First-principles data

## Eu2H3Cl (P-3m1)
GGA-PBEsol results
highest spin moment of any atom: 6.638 Bohr magnetons

## RbVBr₃ (P6₃/mmc, #194)
r²SCAN results
highest spin moment of any atom: 2.659 Bohr magnetons
experiment: ordered moment 1.5 μB (hexagonal, for V, extrapolated to 0 K)

## La₆IrO₁₂ (R-3, #148)
PBEsol+SOC results
highest spin moment of any atom: 1.302 Bohr magnetons
largest orbital moment magnitude on any atom: 0.116 Bohr magnetons

## CsCrTe₂ (R3m, #160), +1% biaxial strain in the (0001) plane
HSE results
highest spin moment of any atom: 3.378 Bohr magnetons